Simulation summary

| formula | case | functional | remark | result |
|---|---|---|---|---|
| amorphous HfO₂ with 6.7 OH/nm² | reaction [C6H5FN]* + HfCl4 → Cl* + [C6H5FN]HfCl3 at a full inhibitor layer of FC6H4NH2 (bound by FC6H4NH2 + OH* → C6H5NF* + H2O; 3.3 per nm²), 1.19 nm² cell, gas at 10 Pa | transition-state theory on ωB97M-V//r2SCAN+rVV10 | not checked against measurements; from a constrained structure, not a true saddle; one patch of a glass that a learned potential made; the constraint may raise the top; with estimated vibrations | log10 k_fwd (k_fwd in s⁻¹, adsorbed reactant) at 250 °C 7.2 |
| bare Ru(0001) | reaction Ru(tmm)(CO)3 → Ru(tmm)(CO)2* + CO* (Ru(tmm)(CO)3 = tricarbonyl(trimethylenemethane)ruthenium) at a full inhibitor layer of (dimethylamino)dimethyl(octyl)silane (bound by SiMe2(nOct)(NMe2) → SiC12H28N* + ½ H2; 1.9 per nm²), 1.57 nm² cell | optB88-vdW//r2SCAN+rVV10 | not checked against measurements; the top may be a constrained point on the way into the layer | ETS − E(separated reactants) -0.62 eV; ΔETS = ETS(with inhibitor) − ETS(without inhibitor), best site on each surface 2.53 eV |
| clean Cu(111) | reaction C6H5S* + H2 → PhSH + H* at a full inhibitor layer of benzenethiol (bound by PhSH → C6H5S* + ½ H2; 5.4 per nm²), 1.48 nm² cell | optB88-vdW//r2SCAN+rVV10 | r2SCAN+rVV10 missed its lab check on layers' densities and losses | ΔEr for forming the adsorbed products from the non-interacting reactants 0.35 eV; reaction energy from the separated reactants to the separated products 1.31 eV; reaction energy including product desorption, relative to the separated reactants, with the surface annealed 0.78 eV; byproduct desorption energy, E_des 0.95 eV |
| TiN (100), bare | MoCl5 adsorbed on a full inhibitor layer of isopropanol (bound by iPrOH → C3H7O* + ½ H2; 5.0 per nm²), 1.78 nm² cell | transition-state theory on optB88-vdW//r2SCAN+rVV10 | not checked against measurements; each molecule is taken to wait as the bound ion; the adsorbed precursor is ionized, so this holds only at about one per cell; with estimated vibrations | activation energy for molecular desorption from the Arrhenius equation at 400 °C 1.84 eV; log10 k_des (k_des in s⁻¹) for desorption of the intact molecule at 250 °C -0.9; log10 k_des (k_des in s⁻¹) for desorption of the intact molecule at 400 °C 3.1; log10 k_des (k_des in s⁻¹) for desorption of the intact molecule at 550 °C 5.6 |
| OCH₃-terminated α-cristobalite SiO₂(101) (4.9 OCH₃/nm²) | reaction MoOCl4 → MoOCl4* (with its Mo=O added across a bond of the surface's Si, which opens), 1.63 nm² cell, gas at 10 Pa | transition-state theory on r2SCAN+rVV10 | this method missed its lab check on sticking probabilities; the product can fall back, so it assumes a further step that takes 1 s; with estimated vibrations | log10 of the net rate per site in s⁻¹ at 150 °C, for this reaction in the absence of competing ones -29.7; log10 of the net rate per site in s⁻¹ at 250 °C, for this reaction in the absence of competing ones -24.3; log10 of the net rate per site in s⁻¹ at 350 °C, for this reaction in the absence of competing ones -21.7; log10 of the net rate per site in s⁻¹ at 450 °C, for this reaction in the absence of competing ones -20.7 |
| (110)-oriented W with a (2×1) superstructure of O in threefold hollows (one O per two surface W atoms) | reaction MoO2Cl2 → MoOCl2* + O* at a full inhibitor layer of aniline (bound by aniline → C6H6N* + ½ H2; 3.5 per nm²), 1.70 nm² cell, gas at 10 Pa | transition-state theory on r2SCAN+rVV10 | not checked against measurements; from a constrained structure, not a true saddle; the top may be a constrained point on the way into the layer; with estimated vibrations | Arrhenius activation energy at 400 °C, relative to the adsorbed state 0.63 eV; lg(A/s⁻¹) for the forward reaction of the adsorbed reactant, T = 400 °C 11.8; log10 k_fwd (k_fwd in s⁻¹, adsorbed reactant) at 400 °C 7.0; log10 of the backward rate constant (s⁻¹) at 400 °C 6.9; log10 of the forward rate per site in s⁻¹ at 400 °C, ignoring the reverse reaction -3.2 |
| clean Mo(110) | reaction Mo(CO)6 → Mo(CO)5* + CO* at a full inhibitor layer of butanethiol (bound by BuSH → C4H9S* + ½ H2; 5.9 per nm²), less one molecule per cell,, 1.54 nm² cell, gas at 10 Pa | transition-state theory on r2SCAN+rVV10 | not checked against measurements; from a constrained structure, not a true saddle; the inhibitors move aside, over an unknown barrier; the top may be a constrained point on the way into the layer; the top of the way in, as none of the reaction's own was located; with estimated vibrations | Arrhenius activation energy at 250 °C, relative to the adsorbed state 1.76 eV; lg(A/s⁻¹) for the forward reaction of the adsorbed reactant, T = 250 °C 12.1; log10 k_fwd (k_fwd in s⁻¹, adsorbed reactant) at 250 °C -4.9; log10 of the backward rate constant (s⁻¹) at 250 °C -14.7; base-10 logarithm of the reactive sticking coefficient, 250 °C -17.5 |